When V_O–N complex near the a-SiO2/a-InGaZnO4 interface (0.3 Å into the amorphous SiO2 from interface 1) is calculated with TASK (remark: one site in one model; shallow levels aren't counted; the passivant doesn't stay bonded at the defect; includes a wider rearrangement of the stack; a more oxidized form may be more stable; its depth differs with its charge), the stable charge with the Fermi level at the VBM of amorphous InGaZnO4 is 5 e.
We ran r2SCAN on interstitial O atom in the vicinity of the a-Al2O3/a-InGaZnO4 interface (0.9 Å into the amorphous Al2O3 from interface 2, bonded to 2 O at charge +2, bonded to 3 Al at charge -2) (remark: one site in one model; shallow levels aren't counted; its depth differs with its charge) and found that its stable charge with the Fermi level at the VBM of amorphous InGaZnO4 is 1 e and its stable charge with the Fermi level at the CBM of amorphous InGaZnO4 is -2 e.